Simulation summary

With r2SCAN+rVV10, we obtain for BaBiIn2 (space group Cmcm) a density of 7.06 g/cm³, an energy above competing phases of 50 meV/atom, a cohesive energy of 3.10 eV/atom and a states at Fermi level of 0.39 per eV per atom.
Calculations on TaNbO2I4 (space group P1) with r2SCAN+rVV10 yield a density of 6.27 g/cm³, an energy above competing phases of 32 meV/atom and a cohesive energy of 4.80 eV/atom.
With DFT-r2SCAN, we obtain for Ba2HfTiO6 (space group P4/mmm) a density of 7.24 g/cm³, an energy above competing phases of 16 meV/atom and a cohesive energy of 6.73 eV/atom.
Calculations on MnZrF6 (space group R-3) with r2SCAN+U+rVV10 yield a density of 3.77 g/cm³ and an energy above competing phases of 36 meV/atom. As measured, MnZrF6 (cubic, ordered ReO3 type, Fm-3m) has a density of 3.177 g/cm³ (X-ray density).
With DFT-r2SCAN, we obtain for FGa12O17 (space group Cm) a density of 5.80 g/cm³, a cohesive energy of 4.82 eV/atom and a states at Fermi level of 0.037 per eV per atom.
With r2SCAN+U, we obtain for O4ScTa (space group Cmmm) a density of 6.76 g/cm³.
Calculations on CuGe2P3 (space group Imm2) with DFT-r2SCAN yield a density of 4.37 g/cm³, an energy above competing phases of 5 meV/atom and a cohesive energy of 3.77 eV/atom. In the lab, CuGe2P3 (phase not stated) shows a density of 4.318 g/cm³.
Calculations on Sc7Hf2TaN10 (space group P2/m) with DFT-r2SCAN yield a density of 7.34 g/cm³, an energy above competing phases of 32 meV/atom, a cohesive energy of 6.93 eV/atom and a states at Fermi level of 0.19 per eV per atom.
Calculations on thortveitite-type Cd2O7V2 with SCAN yield a density of 4.74 g/cm³.
With DFT-r2SCAN, we obtain for Ga11SiO18 (space group Cm) a density of 5.66 g/cm³, an energy above competing phases of 61 meV/atom, a cohesive energy of 5.00 eV/atom and a states at Fermi level of 0.04 per eV per atom.
With DFT-r2SCAN, we obtain for LiNi6O7 (space group R-3) a density of 6.34 g/cm³, an energy above competing phases of 19 meV/atom, a cohesive energy of 4.79 eV/atom and a states at Fermi level of 0.60 per eV per atom.
Calculations on BiS2 (space group C2/m) with r2SCAN+rVV10 yield a density of 6.16 g/cm³, an energy above competing phases of 48 meV/atom and a cohesive energy of 3.21 eV/atom.
With r2SCAN+rVV10, we obtain for Bi2Li2Na2Sr (space group R-3m) a density of 4.85 g/cm³, an energy above competing phases of 9 meV/atom and a cohesive energy of 2.53 eV/atom.
With DFT-r2SCAN, we obtain for Mg2SnGeN4 (space group Pc) a density of 4.80 g/cm³, an energy above competing phases of 6 meV/atom and a cohesive energy of 4.33 eV/atom.
Calculations on CuZn10Mn13Te24 (space group C222) with r2SCAN+rVV10 yield a density of 5.29 g/cm³, an energy above competing phases of 32 meV/atom, a cohesive energy of 3.13 eV/atom and a states at Fermi level of 0.10 per eV per atom.
Calculations on AlS (space group P-3m1) with DFT-r2SCAN yield a density of 2.14 g/cm³, an energy above competing phases of 28 meV/atom and a cohesive energy of 4.28 eV/atom.